Simulation summary

* nickel arsenide (Ni₈As) (space group No. 139): GGA-PBE bulk modulus K 190 GPa
* Tb2NiAl6 (space group I4/mmm): r²SCAN bulk modulus K 86 GPa
* titanium rhodium hydride (TiRh₃H) (space group No. 221): r²SCAN bulk modulus K 251 GPa
* scandium nickel silicide (Sc₃Ni₂Si₃) (space group No. 63): GGA-PBE bulk modulus K 123 GPa